Calculated properties

interstitial H near the interface of Al2O3 on In-terminated InP(001), 0.3 Å into the InP from interface 2, the lower cation-terminated (001) face of InP against Al2O3, bonded to 1 O at charge +1, bonded to 1 O at charge -1 / HISS (remark: one site in one model; shallow levels aren't counted; includes a wider rearrangement of the stack) / stable charge from the valence band maximum to the conduction band minimum of InP: 1 e